formula & symmetry & theory & remark & ΔE$_{f}$ [eV atom⁻¹] \\
\hline
Y5SbP4 & Immm & DFT-LDA & doubtful: it includes the strain energy of another functional's geometry & -1.6 \\